DFT results

crystal; space group; method; remark; elastic tensor component C44 [GPa]; νH; longitudinal wave speed cL in a polycrystal [km s⁻¹]; polycrystalline shear wave velocity [km s⁻¹]; ΘD (elastic) [K]
In3NaP2Te2; P-4m2; SevenNet-l3i5 (machine-learned potential); doubtful: the cell is unstable against strain in DFT; 4.31; 0.365; 3.227; 1.486; 156.4